formula & space group & functional & result \\
\hline
Bi2SiO5 & Cmc21 & r2SCAN+rVV10 & D$_{calc}$ 7.96 g cm⁻³; energy above the lowest-energy combination of other phases 2 meV/atom; cohesive energy E$_c$ 5.04 eV atom⁻¹ \\
BaCu$_4$VO(PO$_4$)$_4$ & P42$_1$2 & r2SCAN+U+rVV10 & calculated smallest direct band-gap energy E$_g$,dir 1.48 eV \\
YIr3 & R-3m & r2SCAN, harmonic & lowest zone-centre optical mode frequency calculated with r2SCAN (negative if imaginary) 28 1/cm; r2SCAN maximum zone-center phonon frequency without the nonanalytic correction 236 1/cm; DFT (r2SCAN) frequency of the lowest-lying period-doubling lattice mode (imaginary taken as negative) -29 1/cm; r2SCAN most negative phonon frequency (0 if no imaginary modes) -29 1/cm; upper limit of the r2SCAN phonon spectrum 241 1/cm \\
Ti$_6$Rh$_7$Al$_{16}$ & Fm-3m & DFT-PBEsol & enthalpy of formation -0.7 eV atom⁻¹ \\
(0001)-oriented Ba$_2$Sr(PO$_4$)$_2$ surface & R-3m & DFT (r2SCAN) & E$_{surf}$ 0.4 J m-2 \\
YAlTe$_3$ & Cmc2$_1$ & HSE06, with r2SCAN's spin-orbit correction & calculated bandgap of the PV cell absorber 1.39 eV \\
Li$_4$SeO$_5$ & C2/c & G0W0@r2SCAN, before the exciton & calculated E$_g$ (G0W0, no excitonic correction) 6.47 eV \\
MnNi4 & I4/m & DFT (r2SCAN) & weight gain in the first step of sulfur uptake 11.1 % \\